Simulation summary

Formula & Space group & System & Method & Remark & Result \\
\hline
Cd$_2$NiRh$_3$(11$\bar{2}$3) slab & R$\bar{3}$m, rhombohedral & spin-unpolarized & DFT (r2SCAN) & - & workfunction 4.58 eV \\
MnTe$_2$(101) slab & Pnnm, orthorhombic & slab: large & DFT (r2SCAN) & - & E$_{ad}$ of H using r²SCAN 0.71 eV; E$_{ad}$ of N using r²SCAN 2.39 eV; r²SCAN adsorption energy difference ΔE_H* − ΔE_N* -1.683 eV \\
O$_8$Tc$_2$Zn & P$\bar{3}$m1, trigonal & - & G0W0@r2SCAN & - & calculated QP gap at the G0W0 level 5.80 eV \\
BW$_2$(001) slab & I4/mcm, tetragonal & - & DFT (r2SCAN) & - & workfunction 5.02 eV \\
GeNa$_2$S$_3$(100) slab & P2$_1$/c, monoclinic & - & the study of adsorption in HSE06 (starting from r2SCAN+rVV10's structures) & - & E$_{ads}$(H) from HSE06 1.02 eV \\
CaNi3ZnAl & P-62m & - & DFT (r2SCAN) & - & magnetic moment 0.00 μB per atom \\
N$_3$YZr$_2$ & I4/mmm, tetragonal & manganese at an interstitial site & DFT (r2SCAN) & with the framework broken & Mn binding energy (one added atom) -5.81 eV \\
Na(O2)2 & P2/m & - & hybrid DFT (HSE06) & - & calculated min. direct gap 1.57 eV; density ρ 1.75 g/cm3; energy relative to competing phases 46 meV atom⁻¹ \\